Q: What does r2SCAN give for orthorhombic Gd2O2(CO3) [Cmcm]?
A: The mean Bader basin volume (Gd) is 14.5 Å³, the mean Bader basin volume (C) is 3.3 Å³ and the mean Bader basin volume (O) is 13.8 Å³.

Q: What does r2SCAN+rVV10 give for monoclinic Sc2HfTe4 (scandium hafnium telluride) [C2/m]?
A: The states at the Fermi level is 0.23 per eV per atom.

Task: estimate the r2SCAN result for ScIr6Si4 [P-6m2].
Answer: volume 14 Å³/atom

Task: estimate the r2SCAN result for monoclinic Ra2AlAmO5 (radium aluminum americium oxide) [P21].
Answer: other spins edge below the valence band top 2.72 eV and other spins edge above the conduction band bottom 0.82 eV

Task: estimate the r2SCAN+U result for monoclinic NiFe(PO4)2 [P21/m].
Answer: hole mass (along b) 2.2 m_e, hole mass (at 4° from c) 2.2 m_e and hole mass (at 4° from the normal to the bc plane) 11 m_e

Q: What does r2SCAN give for cubic V6AuSn intermetallic [Pm-3]?
A: The interband ε2 (0.5 eV) is 65, the interband ε2 (0.75 eV) is 50, the interband ε2 (1 eV) is 38, the interband ε2 (1.25 eV) is 40, the interband ε2 (1.5 eV) is 37 and the interband ε2 (2 eV) is 27.

Task: estimate the r2SCAN result for FrCuF5 [Immm].
Answer: electron density of states mass 3.6 m_e, effective density of conduction states at 300 K 1.7e+20 per cm³, distance to the next conduction band of its spin 0.42 eV, hole mass 0.59 m_e, hole density of states mass 3.2 m_e and effective density of valence states at 300 K 1.5e+20 per cm³

Task: estimate the r2SCAN result for Zr2NbFe5B2 [P4/mbm].
Answer: mean Bader basin volume (Zr) 12.2 Å³, mean Bader basin volume (Nb) 13.7 Å³, mean Bader basin volume (Fe) 12.5 Å³ and mean Bader basin volume (B) 8.8 Å³

Task: estimate the r2SCAN result for tetragonal MgVPd14 intermetallic [P4/mmm].
Answer: net magnetic moment 0.0 μB/atom

Q: What does r2SCAN+rVV10 give for monoclinic Rb2TlUTe4 (rubidium thallium uranium telluride) [P2/m]?
A: The net magnetic moment is 0.0 μB/atom.

Q: What does r2SCAN give for tetragonal K3Cd16 intermetallic [P4/nnc]?
A: The nearest neighbours (Cd–Cd) is 2.89 Å and the nearest neighbours (K–Cd) is 3.61 Å.

Task: estimate the r2SCAN result for tetragonal Ti5Ru4Ga intermetallic [P4/mmm] (remark: metallic, and in good metals electrons carry most of the heat).
Answer: bulk over shear modulus 2.03, longitudinal sound speed 6.42 km/s, transverse sound speed 3.50 km/s, mean sound speed 3.90 km/s, Debye temperature 475 K and minimum lattice thermal conductivity 1.2 W/(m K)

Q: What does r2SCAN give for tetragonal Zr2Cu2GeSiP2 [P-4m2]?
A: The electrons per atom (filled shells, Zr 4d) is 3.2, the band centre from the Fermi level (filled shells, Zr 4d) is -3.24 eV, the electrons per atom (filled shells, Cu 3d) is 9.7, the band centre from the Fermi level (filled shells, Cu 3d) is -4.06 eV, the electrons per atom (filled shells, Ge 4s) is 1.3 and the band centre from the Fermi level (filled shells, Ge 4s) is -9.31 eV.

Task: estimate the HSE06 result for trigonal CrAm6Si2S14 [P3].
Answer: theoretical band gap 0.1 eV

Task: estimate the r2SCAN result for cubic Rh2CrGa intermetallic [Fm-3m].
Answer: electrons per atom (filled shells, Rh 4d) 8.4, band centre from the Fermi level (filled shells, Rh 4d) -3.03 eV, electrons per atom (filled shells, Cr 3d) 4.8, band centre from the Fermi level (filled shells, Cr 3d) -2.18 eV, electrons per atom (filled shells, Ga 4s) 1.2 and band centre from the Fermi level (filled shells, Ga 4s) -7.38 eV

Q: What does r2SCAN give for monoclinic Ti8Co2Bi intermetallic [C2/m]?
A: The net magnetic moment is 0.0 μB/atom.

Task: estimate the r2SCAN result for orthorhombic YNiIn intermetallic [Pnma].
Answer: colour CIELAB (L*) 79, colour CIELAB (a*) 1, colour CIELAB (b*) 3 and colour CIELAB (C*) 3

Task: estimate the r2SCAN+rVV10 result for triclinic C18H12N2O2 [P-1].
Answer: volume 9 Å³/atom

Task: estimate the r2SCAN+rVV10 shifted to the HSE06 gap result for K2Pb3(CO3)3F2 [P63/mmc].
Answer: onset of direct absorption at 1 per μm 5.22 eV, theoretical onset above band gap 0.59 eV, onset of direct absorption at 10 per μm 5.32 eV, direct absorption at 589 nm 0.00 per μm and efficiency of an ideal solar cell 0.5 μm thick by direct absorption 0.0 %

Task: estimate the r2SCAN+U shifted to the HSE06 gap result for Co2P3O10 [P21/m].
Answer: theoretical onset above band gap 0.00 eV, onset of direct absorption at 10 per μm 0.80 eV, direct absorption at 589 nm 4.9 per μm and efficiency of an ideal solar cell 0.5 μm thick by direct absorption 25.7 %

Q: What does r2SCAN give for tetragonal BiTaO4 (bismuth tantalum oxide) [I41/a]?
A: The electrons per atom (filled shells, Bi 6s) is 1.8, the band centre from the valence band top (filled shells, Bi 6s) is -7.96 eV, the electrons per atom (filled shells, Bi 6p) is 1.1, the band centre from the valence band top (filled shells, Bi 6p) is -4.40 eV, the electrons per atom (filled shells, Ta 5d) is 2.4 and the band centre from the valence band top (filled shells, Ta 5d) is -3.88 eV.

Task: estimate the r2SCAN+U result for CaTi2O(PO4)2 [Pnma].
Answer: net magnetic moment 0.1 μB/atom

Q: What does r2SCAN give for orthorhombic Na2Li2B2O5 [Cmcm]?
A: The hole mass (along b) is 3.0 m_e, the hole mass (along c) is 4.0 m_e and the hole mass (along a) is 34 m_e.

Q: What does r2SCAN give for tetragonal BaHg2O2Cl2 [P4/mbm]?
A: The electrons per atom (filled shells, Ba 5p) is 5.9, the band centre from the valence band top (filled shells, Ba 5p) is -10.72 eV, the electrons per atom (filled shells, Hg 5d) is 9.8, the band centre from the valence band top (filled shells, Hg 5d) is -5.36 eV, the electrons per atom (filled shells, O 2p) is 5.2 and the band centre from the valence band top (filled shells, O 2p) is -2.11 eV.